Simulation summary

In2Al5N4 [R3m, no. 160]; r²SCAN; ρ: 4.52 g/cm^3; cohesive energy (E_coh): 4.87 eV per atom; density of states at the Fermi level: 0.11 per eV per atom
thortveitite-type indium disilicate; r²SCAN; ρ: 5.01 g/cm^3; energy relative to competing phases: -22 meV per atom; cohesive energy (E_coh): 5.58 eV per atom; vs experimental value: density 5112 kg/m³
Mg2MoB4 [R-3m]; LDA; ρ: 4.29 g/cm^3; energy relative to competing phases: 74 meV per atom; density of states at the Fermi level: 0.20 per eV per atom
Hf2ReN5 [Pnnm]; r2SCAN+rVV10; ρ: 8.19 g/cm^3; energy relative to competing phases: 115 meV per atom; cohesive energy (E_coh): 6.72 eV per atom